Task: estimate the HSE06 result for an N dangling bond (backed by two Al and one Ga) with Se in place of the N near the interface of SiO2 on the polar faces of Al0.25Ga0.75N (1.0 Å into the Al0.25Ga0.75N from interface 2, the N face, (000-1), of Al0.25Ga0.75N against SiO2) (remark: one site in one model; a metastable level; this method missed its lab check).
Answer: Fermi level position above the Al0.25Ga0.75N VBM where the stable charge state changes between +1 and 0 0.41 eV

Task: estimate the HISS result for interstitial H near the Al2O3/Al0.25Ga0.75N(0001) interface (Ga-face (0001) Al0.25Ga0.75N/amorphous Al2O3 interface 1, 4.8 Å on the a-Al2O3 side, bonded to 1 O in charge state +1, to 1 Al in charge state -1) (remark: one site in one model; one charge is only metastable; the H stays a proton, with its electrons on the stack's own atoms; the same calculation in HSE06 missed its lab check).
Answer: Fermi level position above the Al0.25Ga0.75N VBM where the stable charge state changes between +1 and 0 5.25 eV

Q: What does r2SCAN give for interstitial H near the interface of Si3N4 on the polar faces of Al0.25Ga0.75N (0.1 Å into the amorphous Si3N4 from interface 2, the N face, (000-1), of Al0.25Ga0.75N against Si3N4, bonded to 1 N at charge +1, bonded to 1 Si at charge -1) (remark: one site in one model; a metastable level in HSE06; includes a wider rearrangement of the stack; the H stays a proton, with its electrons on the stack's own atoms; its depth differs with its charge; the same calculation in HSE06 missed its lab check)?
A: The Fermi level position above the Al0.25Ga0.75N VBM where the stable charge state changes between 0 and -1 is 1.71 eV.

Task: estimate the HSE06 result for V_Al near the Al0.25Ga0.75N/GaN(0001) interface, with the Al0.25Ga0.75N pseudomorphic (3.5 Å into Al0.25Ga0.75N from interface 2, N-face GaN (000-1) / Al0.25Ga0.75N, 4-fold N coordination) (remark: one site in one model; this method missed its lab check).
Answer: Fermi level position above the Al0.25Ga0.75N VBM where the stable charge state changes between -1 and -2 2.01 eV, trap level (-1/-2) below EC of Al0.25Ga0.75N 1.71 eV, Fermi level position above the GaN VBM where the stable charge state changes between -2 and -3 2.16 eV, trap level (-2/-3) below EC of GaN 1.05 eV, Fermi level position above the Al0.25Ga0.75N VBM where the stable charge state changes between -2 and -3 2.40 eV and trap level (-2/-3) below EC of Al0.25Ga0.75N 1.31 eV